Formula	Symmetry	Theory	Volume [Å3/atom]
NaSr2O6I	Fm-3m	MACE-MPA-0 (machine-learned potential)	13.9
TaW3S7Se	P3m1	rev-vdW-DF2	18.6